Computed values

## NiAl$_{2}$ intermetallic (Fm$\bar{3}$m, #225), same cell size and shape as PdAl$_{2}$
HSE06 results
theoretical band-gap energy: 0.00 eV

## In$_{3}$ZnAsTe$_{4}$ (P1, #1), P1 configuration, 50% heteroatomic pairs
evGW0@r2SCAN results
theoretical band-gap energy: 1.50 eV

## AlMo$_{4}$GeC$_{2}$ (P$\bar{6}$m2, #187)
HSEsol results
theoretical band-gap energy: 0.00 eV

## Ni$_{5}$CrC$_{2}$N$_{2}$ (Cm, #8)
MS-B86bl results
theoretical band-gap energy: 0.00 eV

## titanium nickel sulfide Ti$_{3}$NiS$_{6}$ (R$\bar{3}$, #148), (0001) plane strained biaxially by -0.8%
AM05 results
theoretical band-gap energy: 0.00 eV
lab value: unstrained Ni0.3333TiS2 (alloy): band gap 0 eV (a metal, no gap)

## Sn$_{4}$Si$_{9}$C (Cm, #8), uniaxially strained by +1.6% along [001]
AM05 results
theoretical band-gap energy: 0.00 eV

## Sb$_{2}$CuTe$_{4}$ (P3m1, #156), same cell size and shape as Sb$_{2}$AgTe$_{4}$
HSE06 results
theoretical band-gap energy: 0.00 eV

## YbCs$_{2}$BrCl$_{3}$ (Cmme, #67)
HSE06 results
remark: 4f levels left out
theoretical band-gap energy: 5.83 eV

## beryllium cadmium telluride Be$_{4}$CdTe$_{5}$ (P3m1, #156)
r²SCAN results
theoretical band-gap energy: 1.38 eV

## RuIr$_{6}$Ni intermetallic (P4/mmm, #123)
HSE06 results
theoretical band-gap energy: 0.00 eV

## Li4CdN2 (C2/m), +1.2% biaxial strain in the (0001) plane
PBE0-1/3 results
theoretical band-gap energy: 2.78 eV

## copper aluminum tin selenide CuAlSnSe$_{4}$ (Imma, #74)
PBEsol results
remark: doubtful: the gap is so narrow that the bands may be crossed or inverted
theoretical band-gap energy: 0.09 eV
lab value: CuAlSnSe4 (tetragonal): band gap 1.9 eV